* amorphous InGaZnO4 with a low mass density of 5.24 g cm⁻³, O atom (bonded to 1 In and 2 Ga; 4.00 Å from the defect) at interstitial H (charge +1; as a hydroxyl; nearest metals Ga at 2.4 Å, Zn at 2.5 Å, Ga at 2.7 Å, Ga at 3.4 Å and Zn at 3.5 Å): r²SCAN (remark: not checked against measurements; a learned potential made the glass; without the cell's charged background, about 0.2 eV higher per unit of positive charge; with the core hole its sign may differ) initial-state O 1s core-level binding energy shift relative to the O average in the defect-free film 0.31 eV, O 1s binding energy shift in the initial-state approximation, relative to the same atom without the defect 0.07 eV